According to r2SCAN meta-GGA, Ir3NiLa2Sb4 [P-4m2] has an unscreened plasma energy of the conduction electrons of 3.56 eV, a minimum unscreened ħω_p over polarizations of 2.42 eV, a lowest volume plasmon energy Ep of 15.77 eV, a percentage of solar radiation absorbed by an opaque slab of 49 %, a daylight transmittance of a 10 nm film of 35 % and a hyperbolic spectral bandwidth Δ(ħω) of 0.00 eV. According to r2SCAN meta-GGA, Zn3Pt3Pd2 [Immm] has an unscreened plasma energy of the conduction electrons of 4.45 eV, a minimum unscreened ħω_p over polarizations of 3.82 eV, a plasmonic figure of merit −ε′/ε″ at 633 nm of 0.27, a percentage of solar radiation absorbed by an opaque slab of 34 %, a daylight transmittance of a 10 nm film of 18 % and a hyperbolic spectral bandwidth Δ(ħω) of 0.00 eV. According to r2SCAN meta-GGA, Nb3Ru4Zn [P4/mmm] has an unscreened plasma energy of the conduction electrons of 3.45 eV, a lowest volume plasmon energy Ep of 13.67 eV, a percentage of solar radiation absorbed by an opaque slab of 41 %, a daylight transmittance of a 10 nm film of 11 %, a hyperbolic spectral bandwidth Δ(ħω) of 0.00 eV and a mean ε2 over 800–2500 nm (interband only, no Drude term) of 35. According to r2SCAN meta-GGA, Ir2EuLaB2N2 [P4mm] has an unscreened plasma energy of the conduction electrons of 3.47 eV, a minimum unscreened ħω_p over polarizations of 1.86 eV, a lowest volume plasmon energy Ep of 15.07 eV, a percentage of solar radiation absorbed by an opaque slab of 53 %, a daylight transmittance of a 10 nm film of 38 % and a hyperbolic spectral bandwidth Δ(ħω) of 0.00 eV. According to r2SCAN meta-GGA, ScCoRuIn [F-43m] has an unscreened plasma energy of the conduction electrons of 2.79 eV, a lowest volume plasmon energy Ep of 13.53 eV, a percentage of solar radiation absorbed by an opaque slab of 44 %, a daylight transmittance of a 10 nm film of 28 % and a mean ε2 over 800–2500 nm (interband only, no Drude term) of 42. According to r2SCAN meta-GGA, Pd8SbAs2 [C2/m] has an unscreened plasma energy of the conduction electrons of 4.04 eV, a minimum unscreened ħω_p over polarizations of 3.52 eV, a lowest volume plasmon energy Ep of 15.05 eV, a plasmonic figure of merit −ε′/ε″ at 633 nm of 0.32, a percentage of solar radiation absorbed by an opaque slab of 41 % and a daylight transmittance of a 10 nm film of 30 %. According to r2SCAN+rVV10, TbPo [Fm-3m] has an unscreened plasma energy of the conduction electrons of 5.54 eV, a lowest volume plasmon energy Ep of 13.44 eV, a plasmonic figure of merit −ε′/ε″ at 633 nm of 0.29, a percentage of solar radiation absorbed by an opaque slab of 47 %, a daylight transmittance of a 10 nm film of 73 % and a mean ε2 over 800–2500 nm (interband only, no Drude term) of 4.8. According to r2SCAN meta-GGA, VCoRhZn [P4mm] has an unscreened plasma energy of the conduction electrons of 2.67 eV, a lowest volume plasmon energy Ep of 13.57 eV, a percentage of solar radiation absorbed by an opaque slab of 42 %, a daylight transmittance of a 10 nm film of 15 % and a mean ε2 over 800–2500 nm (interband only, no Drude term) of 35.